LDA run on orthorhombic Ta4NbBi (Amm2) (remark: doubtful: it includes the strain energy of another functional's geometry) finished: formation energy referenced to the Cmmm phases of Nb5Bi and Ta5Bi = 5.310 meV per atom